First-principles data

gaseous Ti(NMe2)4(C2H4) / PBE0-D3(BJ) / dipole moment: 0.25 D / HOMO energy: -5.78 eV / calculated HOMO-LUMO gap: 5.32 eV / zero-point energy: 993.8 kJ/mol / standard entropy at 298 K: 701 J/(mol K) / harmonic wavenumber of the strongest infrared band: 2968 cm-1
Pb–Bi pair (neutral atoms, isolated), lowest-lying state found, taken as positive with the positive pole at Bi / scalar-relativistic r²SCAN / dipole moment (1 Å apart): -0.07 D / dipole moment (1.1 Å apart): 0.21 D / dipole moment (1.2 Å apart): 0.32 D / dipole moment (1.3 Å apart): 0.29 D / dipole moment (1.4 Å apart): 0.21 D / dipole moment (1.5 Å apart): 0.11 D
Ge–La pair (neutral atoms, isolated), lowest-lying state found, taken as positive with the positive pole at La / scalar-relativistic r²SCAN / dipole moment (0.3 Å apart): -0.14 D / dipole moment (0.35 Å apart): -0.76 D / dipole moment (0.4 Å apart): 0.54 D / dipole moment (0.45 Å apart): -1.09 D / dipole moment (0.5 Å apart): -2.03 D / dipole moment (0.6 Å apart): 2.48 D
gaseous WO3 / PBE0-D3(BJ) / dipole moment: 5.62 D / HOMO energy: -8.93 eV / calculated HOMO-LUMO gap: 4.00 eV / zero-point energy: 23.9 kJ/mol / standard entropy at 298 K: 289 J/(mol K) / harmonic wavenumber of the strongest infrared band: 972 cm-1
gaseous Te(OEt)2, name: diethoxotellurium / ωB97M-V without VV10//ωB97X-D3(BJ) / dipole moment: 0.05 D
gaseous NbF4(NHtBu) / PBE0-D3(BJ) / dipole moment: 3.69 D / HOMO energy: -8.18 eV / calculated HOMO-LUMO gap: 5.29 eV / zero-point energy: 386.2 kJ/mol / standard entropy at 298 K: 473 J/(mol K) / harmonic wavenumber of the strongest infrared band: 674 cm-1
gaseous Ti(SiH2Br)Br3 / ωB97X-D3(BJ) / dipole moment: 1.21 D
gaseous GeMe3Et / PBE0-D3(BJ) / dipole moment: 0.10 D / HOMO energy: -7.57 eV / calculated HOMO-LUMO gap: 7.31 eV / zero-point energy: 459.5 kJ/mol / standard entropy at 298 K: 424 J/(mol K) / harmonic wavenumber of the strongest infrared band: 837 cm-1
Nb–In pair (neutral atoms, isolated), lowest-lying state found, taken as positive with the positive pole at In / scalar-relativistic r²SCAN / dipole moment (0.8 Å apart): -4.59 D / dipole moment (0.9 Å apart): -5.06 D / dipole moment (1 Å apart): -5.58 D / dipole moment (1.1 Å apart): -5.87 D / dipole moment (1.2 Å apart): -5.66 D / dipole moment (1.3 Å apart): -6.10 D
gaseous MoCl(NCMe), name: (acetonitrile)chloromolybdenum / ωB97M-V without VV10//ωB97X-D3(BJ) (remark: a ground state's spin is unsure) / dipole moment: 10.94 D
O–Xe pair (neutral atoms, isolated), lowest-lying state found, taken as positive with the positive pole at Xe / scalar-relativistic r²SCAN / dipole moment (0.5 Å apart): 2.99 D / dipole moment (0.6 Å apart): 0.92 D / dipole moment (0.7 Å apart): -4.64 D / dipole moment (0.8 Å apart): -3.25 D / dipole moment (0.9 Å apart): -2.19 D / dipole moment (1 Å apart): -1.31 D
gaseous GeMeF3 / PBE0-D3(BJ) / dipole moment: 3.78 D / HOMO energy: -10.57 eV / calculated HOMO-LUMO gap: 9.73 eV / zero-point energy: 115.6 kJ/mol / standard entropy at 298 K: 335 J/(mol K) / harmonic wavenumber of the strongest infrared band: 738 cm-1
gaseous Ph, name: phenyl radical / ωB97M-V without VV10//ωB97X-D3(BJ) / dipole moment: 0.87 D
gaseous SiH3OCH3 / ωB97X-D3(BJ) / dipole moment: 1.22 D
gaseous W(N(CH3)2)Cl4 / ωB97X-D3(BJ) / dipole moment: 4.60 D
gaseous IrH(EtCp)I / ωB97X-D3(BJ) / dipole moment: 5.84 D
gaseous SiMe2(NMe2)2, name: bis(dimethylamino)dimethylsilane / ωB97M-V without VV10//ωB97X-D3(BJ) / dipole moment: 0.04 D
Co–Tc pair (neutral atoms, isolated), lowest-lying state found, taken as positive with the positive pole at Tc / scalar-relativistic r²SCAN / dipole moment (0.6 Å apart): 1.80 D / dipole moment (0.7 Å apart): 1.87 D / dipole moment (0.8 Å apart): 1.90 D / dipole moment (0.9 Å apart): 1.69 D / dipole moment (1 Å apart): 1.69 D / dipole moment (1.1 Å apart): 1.53 D
an isolated pair of neutral P and Sc atoms, lowest electronic state found, positive if the Sc end is positive / scalar-relativistic r²SCAN / dipole moment (0.45 Å apart): 5.33 D / dipole moment (0.5 Å apart): 5.47 D / dipole moment (0.6 Å apart): 5.11 D / dipole moment (0.7 Å apart): 3.13 D / dipole moment (0.8 Å apart): 2.99 D / dipole moment (0.9 Å apart): 2.43 D
gaseous Ta(OEt), name: ethoxotantalum / ωB97M-V without VV10//ωB97X-D3(BJ) / dipole moment: 2.13 D
gaseous Mo(C6H6)(CO)2, name: (benzene)dicarbonylmolybdenum / ωB97M-V without VV10//ωB97X-D3(BJ) / dipole moment: 3.85 D
gaseous CuI / PBE0-D3(BJ) / dipole moment: 4.34 D / HOMO energy: -6.88 eV / calculated HOMO-LUMO gap: 3.96 eV / zero-point energy: 1.6 kJ/mol / standard entropy at 298 K: 256 J/(mol K) / harmonic wavenumber of the strongest infrared band: 262 cm-1
F–Ca pair (neutral atoms, isolated), lowest-lying state found, taken as positive with the positive pole at Ca / scalar-relativistic r²SCAN / dipole moment (0.125 Å apart): 5.15 D / dipole moment (0.15 Å apart): 4.91 D / dipole moment (0.2 Å apart): 4.55 D / dipole moment (0.25 Å apart): 3.92 D / dipole moment (0.3 Å apart): 2.28 D / dipole moment (0.35 Å apart): 0.09 D
Ar–Xe pair (neutral atoms, isolated), lowest-lying state found, taken as positive with the positive pole at Xe / scalar-relativistic r²SCAN / dipole moment (3.25 Å apart): -0.14 D / dipole moment (3.5 Å apart): -0.07 D / dipole moment (3.75 Å apart): -0.04 D